Calculated properties

Task: estimate the r2SCAN result for the Au 4f core level of La3Au3Sb4 (I-43d) (reference: gold, in space group 225).
Answer: binding energy EB (E_VBM = 0) 84.68 eV, shift in binding energy 0.68 eV, initial-state shift 0.49 eV and screening contribution to ΔEB 0.19 eV

Task: estimate the HSE06 result for the 1s core orbital of oxygen in trigonal VMg2O3 (P-3m1).
Answer: binding energy EB (E_VBM = 0) 530.00 eV

Task: estimate the r2SCAN result for the 2p core orbital of gallium in orthorhombic AlGaN2 (Pmc21) (reference: gallium, in space group 64).
Answer: binding energy EB (E_VBM = 0) 1115.36 eV, shift in binding energy -1.04 eV, initial-state shift -2.62 eV and screening contribution to ΔEB 1.57 eV

Q: What does HSE06 give for the O 1s core level of GeSi3O8 (P3221)?
A: The binding energy EB (E_VBM = 0) is 527.66 eV.

Q: What does HSE06 give for the 3d5/2 core orbital of barium in orthorhombic antiperovskite Ba3GeO?
A: The binding energy EB (E_VBM = 0) is 775.95 eV.

Task: estimate the r2SCAN result for the 2p core orbital of silicon in G-type La2Si2O7 (reference: silicon, in space group 227).
Answer: binding energy EB (E_VBM = 0) 98.84 eV, shift in binding energy 0.05 eV, initial-state shift -2.09 eV and screening contribution to ΔEB 2.14 eV

Q: What does HSE06 give for the 1s core orbital of oxygen in rhombohedral Nb7TaLi8O24 (R3)?
A: The binding energy EB (E_VBM = 0) is 526.11 eV.

Q: What does r2SCAN give for the S 2p core level of kesterite Cu2ZnGeS4 (I-4) (reference: 2H-TaS2, in space group 194)?
A: The binding energy EB (E_VBM = 0) is 162.32 eV, the shift in binding energy is 1.51 eV, the initial-state shift is 1.01 eV and the screening contribution to ΔEB is 0.50 eV.

Q: What does r2SCAN give for the O 1s core level of SrAl12O19 (P63/mmc) (reference: IrO2, in space group 136)?
A: The binding energy EB (E_VBM = 0) is 529.30 eV, the shift in binding energy is -0.70 eV, the initial-state shift is -3.42 eV and the screening contribution to ΔEB is 2.72 eV.

Task: estimate the HSE06 result for the Mg 2p3/2 core level of Mg3MoN4 (Pmn21).
Answer: binding energy EB (E_VBM = 0) 47.31 eV

Q: What does r2SCAN give for the 1s core orbital of oxygen in trigonal Bi2SrO6 (P-31m) (reference: IrO2, in space group 136)?
A: The binding energy EB (E_VBM = 0) is 527.53 eV, the shift in binding energy is -2.47 eV, the initial-state shift is -3.50 eV and the screening contribution to ΔEB is 1.03 eV.

Q: What does HSE06 give for the 1s core orbital of nitrogen in monoclinic Ga3ScN4 (Cm)?
A: The binding energy EB (E_VBM = 0) is 393.99 eV.